Task: estimate the HSE03 result for monoclinic HfZrSn2S8 [C2/m].
Answer: calculated band-gap energy 1.0 eV